Calculated properties

Within r2SCAN, a (113)-oriented tetragonal N2OTi6 surface (P4_2/mnm, tetragonal) (slab: large) is found to have an adsorption energy of F by r2SCAN of -2.987 eV.
Within the study of adsorption in HSE06+D4 (starting from r2SCAN's structures), a (001)-oriented tetragonal BBaRu surface (P4/nmm, tetragonal) is found to have an adsorption energy of H by HSE06+D4 of -0.83 eV.